adlayer of EtCp on Al-terminated NiAl(100), 1.49 nm² surface supercell / optB88-vdW//rev-vdW-DF2 (remark: not checked against measurements) / E_f per adsorbate at 4.7 nm⁻² (average, referenced to CH4(g) and H2(g)) 5.96 eV
an adlayer of Me-amd on Al/Cu-terminated θ-CuAl2(101), 1.88 nm² cell, Me-amd: N,N'-dimethylacetamidinate / optB88-vdW//rev-vdW-DF2 (remark: not checked against measurements; the surface itself rearranges; may be far too high, as forms that rebuild the surface were set aside) / adsorbate formation energy, averaged over all adsorbates at 4.8/nm², with respect to CH4(g), NH3(g) and H2(g) 3.97 eV